crystal; symmetry; theory; magnetic moment per atom [μB/atom]
V2Pt2Se5Te3; P3m1; optB88-vdW; 0.21